When the (N_O–Ga_i) defect complex in β-gallium oxide (C2/m, monoclinic) (+2 charge state, on the gallium site coordinated by 4 O at 1.84 to 1.87 Å and the oxygen site coordinated by 3 Ga at 1.84 to 1.94 Å) is calculated with r²SCAN, the mean Bader charge on 2 O atoms at 3.0 Å from the defect centre is -1.31 e, the mean Bader charge on 2 O atoms at 3.2 Å from the defect centre is -1.30 e, the Bader charge on a single O atom at 3.3 Å from the defect centre is -1.30 e, the Bader charge on a single Ga atom at 3.6 Å from the defect centre is 1.90 e, the Bader charge on a single O atom at 3.7 Å from the defect centre is -1.30 e and the Bader charge on a single Ga atom at 3.8 Å from the defect centre is 1.93 e.
When a surface O atom (bonded to H and Si, and to Hf of the adsorbate; level with the adsorbate-free surface's top heavy atom) beside the adsorbed product of the step O-Hf(NEt2)3* + NH3 → O-Hf(NH2)(NEt2)2* + HNEt2 (earlier: Hf(NEt2)4 binds at O-H and loses NEt2 as HNEt2) on α-cristobalite SiO2(101) slab with single (Q3) silanols at a coverage of 4.9 nm⁻² (coverage = 0.61/nm2) is calculated with r2SCAN on r2SCAN+rVV10 geometries (remark: the product may have lower forms), the Bader charge on O in the ground state is -1.50 e and the Q_Bader of O (final state, incl. core-hole charge) is -0.93 e.
When a surface O atom (bonded to 2 Hf, and to C of the adsorbate; 0.2 Å above the adsorbate-free surface's top heavy atom) beside intact adsorbed acetylacetone (enol) on bare monoclinic HfO2(001) (coverage 0.95 per nm²) is calculated with r2SCAN on r2SCAN+rVV10 geometries (remark: the surface is metastable, as it has a lower form; at best metastable, as a reacted form is lower; a bond of the surface opens), the Bader charge on O in the ground state is -1.24 e and the Q_Bader of O (final state, incl. core-hole charge) is -0.74 e.
We ran r²SCAN on the (Li_Zn–Sn_In) defect complex in IGZO (P2/m, monoclinic) (row-type Ga/Zn order, net charge 0, at the In position surrounded by 6 O between 2.17 and 2.23 Å away) and found that its Bader charge on a single O atom at 3.7 Å from the defect centre is -1.29 e, its Bader charge on a single O atom at 4.0 Å from the defect centre is -1.31 e, its Bader charge on a single Ga atom at 4.1 Å from the defect centre is 1.93 e, its Bader charge on a single Ga atom at 4.7 Å from the defect centre is 1.93 e and its Bader charge on a single Zn atom at 4.7 Å from the defect centre is 1.34 e.
We ran r2SCAN on r2SCAN+rVV10 geometries on a surface O atom (bonded to 2 Al, and to Mo of the adsorbate; level with the adsorbate-free surface's top heavy atom; one of 3 alike) beside the adsorbed product of the step O-H* + (O)2MoF4* → (O)3MoF3* + HF (earlier: MoF6 binds at O-H and loses F as HF, then the grafted group loses F as HF to another O-H) on hydroxylated α-Al2O3 (0001) facet with bridge-bonded OH at a surface concentration of 15.3/nm² (coverage = 0.73/nm2) (remark: the product may have lower forms) and found that its Bader charge on O in the ground state is -1.24 e, its Q_Bader of O (final state, incl. core-hole charge) is -0.80 e and its range of initial-state O 1s core-level shifts among like atoms (max − min) is 0.42 eV.
We ran r²SCAN on the (Ag_Zn–S_O) defect complex in zinc oxide (charge +3, atom: O with 1 S at 1.62 Å and 1 Zn at 2.14 Å, 1.6 Å from the defect) and found that its ground-state Bader charge of O is -1.22 e and its change in O Bader charge relative to the perfect crystal is 0.05 e.
When a surface O atom (bonded to 2 H; donating an H bond to F, donating an H bond to O; 1.0 Å above the adsorbate-free surface's top heavy atom) beside reacted XeF2 (split into Xe (with no bond to the surface) and 2 × F (on Si)) on OH- and H-passivated Si(100)-2×1 (one of each per dimer, OH lining one side of the row and H the other) (coverage = 0.85/nm2) is calculated with r2SCAN on r2SCAN+rVV10 geometries (remark: other products may be lower), the Bader charge on O in the ground state is -1.30 e and the Q_Bader of O (final state, incl. core-hole charge) is -0.99 e.
When an O atom (bonded to 2 Hf at 1.88 to 2.03 Å with an angle of 114°; 3.6 Å into the amorphous HfO2 from the electrode's outer plane) in a stack of amorphous HfO2 between W(110) electrodes is calculated with r²SCAN (remark: one small model of the interface; the stack has a lower, rebuilt form), the Bader charge on O in the ground state is -1.24 e and the core-hole-induced increase in on-site electron occupation for bands within about 1 eV of EF is 0.00.
When an O atom (in CO; bonded to C) of reacted COS (split into CO (on Ru) and S (on Ru)) on O-precovered Ru(0001) (0.25 ML, hcp sites, 2×2) (coverage = 0.99/nm2) is calculated with r2SCAN on r2SCAN+rVV10 geometries (remark: other products may be lower), the Bader charge on O in the ground state is -1.12 e, the Q_Bader of O (final state, incl. core-hole charge) is -0.71 e and the Bader electron gain ΔN of the adsorbate in response to core ionization (overestimates the transferred charge) is 0.93.
We ran r2SCAN on r2SCAN+rVV10 geometries on an O atom (bonded to C and Ni; one of 4 alike) of gaseous bis(acetylacetonato)nickel (Ni(acac)2) (isolated molecular species) and found that its Bader charge on O in the ground state is -1.12 e and its Q_Bader of O (final state, incl. core-hole charge) is -0.70 e.
When the (Vac_O–Vac_O) defect complex in ordered Hf0.5Zr0.5O2 (Pc, monoclinic) (polar orthorhombic structure, (001) planes alternately occupied by hafnium and zirconium, +2 charge state, first oxygen site having 2 Hf neighbors at 2.04–2.13 Å and 1 Zr at 2.17 Å, the second having 2 Hf at 2.12–2.24 Å and 2 Zr at 2.15–2.26 Å) is calculated with r²SCAN (remark: the vacancy's electrons may be shared out unevenly), the Bader charge on a single O atom at 3.8 Å from the defect centre is -1.35 e, the Bader charge on a single O atom at 3.9 Å from the defect centre is -1.33 e, the Bader charge on a single Zr atom at 3.9 Å from the defect centre is 2.63 e, the Bader charge on a single O atom at 4.1 Å from the defect centre is -1.33 e, the Bader charge on a single O atom at 4.6 Å from the defect centre is -1.32 e and the Bader charge on a single Zr atom at 5.8 Å from the defect centre is 2.68 e.
We ran r2SCAN on r2SCAN+rVV10 geometries on a surface O atom (bonded to O and 3 Zr; 2.5 Å below the adsorbate-free surface's top heavy atom; O-O 1.48 Å, O-Zr 2.20 to 2.68 Å) beside reacted F2 (split into 2 × F (on Zr)) on bare monoclinic ZrO2(-111) (coverage 0.75 per nm²) (remark: other products may be lower; less sure, as electrons probably drifted into a level that the hole pulls down) and found that its Q_Bader of O (final state, incl. core-hole charge) is -0.41 e.
When H_i in zircon-type hafnium silicate (charge -1, atom: O with 1 Si at 1.72 Å and 2 Hf at 2.12 to 2.25 Å, 3.3 Å from the defect) is calculated with r²SCAN, the ground-state Bader charge of O is -1.45 e and the change in O Bader charge relative to the perfect crystal is 0.03 e.
We ran r2SCAN on r2SCAN+rVV10 geometries on an O atom (bonded to C and Hf, and to Mo of the surface; one of 3 alike) of intact adsorbed Hf(OMe)4 on pristine molybdenum (110) substrate (coverage = 0.89/nm2) and found that its Bader charge on O in the ground state is -1.22 e, its Q_Bader of O (final state, incl. core-hole charge) is -0.76 e, its Bader electron gain ΔN of the adsorbate in response to core ionization (overestimates the transferred charge) is 0.57 and its range of initial-state O 1s core-level shifts among like atoms (max − min) is 0.17 eV.
When a surface O atom (bonded to 3 Ir, and to Zr of the adsorbate; 0.1 Å above the adsorbate-free surface's top heavy atom) beside intact adsorbed Zr(NMe2)4 on (2×2)-O_fcc/Ir(111) at θ_O = 0.25 (coverage = 0.98/nm2) is calculated with r2SCAN on r2SCAN+rVV10 geometries, the Bader charge on O in the ground state is -0.97 e and the Q_Bader of O (final state, incl. core-hole charge) is -0.71 e.
We ran r²SCAN on Mg on Cu's site in Cu2O (Pn-3m) (charge +1, atom: O with 3 Cu at 1.85 to 1.87 Å and 1 Mg at 1.94 Å, 1.6 Å from the defect) and found that its ground-state Bader charge of O is -1.22 e and its change in O Bader charge relative to the perfect crystal is -0.12 e.